| Formula | Space group | Functional | Remark | ΔE_mix vs. Pm-3m SrPb3 and Pm-3m BaPb3 [meV per atom] |
|---|---|---|---|---|
| ordered Ba0.5Sr0.5Pb3 | Fm-3m, No. 225 | DFT-PBEsol | doubtful: the cell and its end members may not have kept one structure | 3.985 |